Simulation summary

WO₂F₂ adspecies on the Si termination of tetragonal WSi₂(112); RPBE//rev-vdW-DF2 (remark: the same calculation in rev-vdW-DF2 missed its lab check); energy of adsorption (negative = exothermic): -1.80 eV; energy of formation from W(s), HF(g), H₂O(g) and H₂(g): -2.82 eV
trimethylsiloxy-functionalized α-cristobalite SiO₂(101) (2.4 OSiMe3 and 2.4 OH per nm²) with adsorbed NbCl₅, molecularly adsorbed at 0.61 per nm²; ωB97M-V//r2SCAN+rVV10 (remark: not checked against measurements; distant slab atoms move, so it may depend on the cell's size; one of several forms of this termination); adsorption energy, defined as E(adsorbate/surface) − E(surface) − E(free adsorbate): -1.01 eV
EtCOOH adsorbed on bare anatase TiO2(101), molecularly adsorbed at 0.86 per nm²; RPBE-D3//r2SCAN+rVV10; adsorption energy, defined as E(adsorbate/surface) − E(surface) − E(free adsorbate): -1.10 eV
HCN adsorbed on the Al-terminated RuAl(100) surface; r2SCAN+rVV10//rev-vdW-DF2 (remark: the same calculation in rev-vdW-DF2 missed its lab check); energy of adsorption (negative = exothermic): -1.64 eV; formation energy referenced to gas-phase CH₄, NH₃ and H₂: 1.94 eV
CoCp2 adsorbed on hydroxylated hexagonal La2O3(0001), with 10.0 OH per nm², molecularly adsorbed at 0.83 per nm²; RPBE-D3//r2SCAN+rVV10 (remark: not checked against measurements; one of several forms of this termination; the surface is metastable, as it has a lower form); adsorption energy, defined as E(adsorbate/surface) − E(surface) − E(free adsorbate): -0.74 eV
SiMe3Cl adsorbed on GaN(0001), with NH2 on three in four of the top Ga atoms and NH3 on the rest, molecularly adsorbed at 0.95 per nm²; rev-vdW-DF2//r2SCAN+rVV10 (remark: not checked against measurements; the slab has an unscreened polarization field); adsorption energy, defined as E(adsorbate/surface) − E(surface) − E(free adsorbate): -0.38 eV
amorphous HfO₂ bearing 6.7 OH per nm², with adsorbed CH₄, molecularly adsorbed at 0.84 per nm²; RPA+rSE@PBEsol//r2SCAN+rVV10 (remark: not checked against measurements; one small patch, and a learned potential made the glass); adsorption energy, defined as E(adsorbate/surface) − E(surface) − E(free adsorbate): -0.27 eV
HNEt2 adsorbed on TiN(111), with a full layer of NH in the places of the next N, molecularly adsorbed at 1.08 per nm²; vdW-DF2 (remark: not checked against measurements; an idealized termination); adsorption energy, defined as E(adsorbate/surface) − E(surface) − E(free adsorbate): -0.46 eV